Simulation summary

We ran r²SCAN+rVV10 on one He atom in Y<sub>2</sub>O<sub>3</sub> glass (most stable location in one simulation box, center-to-nearest-atom distance in undisturbed glass: 2.25 Å, shortest contact: He···Y 2.32 Å) (remark: not checked against measurements; a learned potential made the glass) and found that its solution energy (from the free gas, negative if bound) is 0.39 eV and its zero-point correction to the solution energy is 0.06 eV.